Task: estimate the PBE result for a (001) slab of C<sub>3</sub>HfTa<sub>2</sub> (film thickness ~10 Å, {110}-oriented with respect to the parent cubic axes).
Answer: density of states N(E) averaged over approximately E<sub>F</sub> ± 0.2 eV 0.360 states/eV per atom

Task: estimate the r²SCAN result for Zn substituting for In (Zn<sub>In</sub>) in fluorite-type In<sub>2</sub>Pt (1/16 substitution).
Answer: substitution energy E<sub>sub</sub> 0.5 eV

Task: estimate the PBE+D3(BJ) result for a sheet of SbTaSe4 in Cm (1 layer).
Answer: density of states N(E) averaged over approximately E<sub>F</sub> ± 0.2 eV 0.283 states/eV per atom

Task: estimate the RPBE result for N substituting for O (N<sub>O</sub>) (site 1 of 2) in monoclinic lanthanum borate (1/18 substitution) (remark: doubtful: it includes the strain energy of another functional's geometry).
Answer: substitution energy E<sub>sub</sub> 4.9 eV